When S-site B in greenockite (CdS) is calculated with r2SCAN+rVV10 (remark: the spin is unsure), the number of unpaired spins in charge state +3 is 0.0, the number of unpaired spins in charge state +1 is 0.0, the number of unpaired spins in charge state -1 is 2 and the m_loc(B), q = -1, PAW-sphere projection is 0.50 μB.